α-cristobalite SiO2(101) with 4.9 single silanols per nm², reaction O-AlCl2* + OH → O-AlCl(OH)* + Cl (ligand's substitution by a radical; following O-H* + AlCl3 → O-AlCl2* + HCl; the grafted Al is bonded to one O and one OH of the surface), 1.63 nm² cell; r²SCAN+rVV10; TS bond length of the new Al-O bond: 1.79 Å; saddle-point distance R(Al···Cl) of the bond broken in the reaction: 2.70 Å